First-principles data

1. TaNbMn2Fe2 (Pmma), 2 + 2 superlattice: DFT-r2SCAN mean Ta–neighbor distance (16 nearest neighbors) 2.817 Å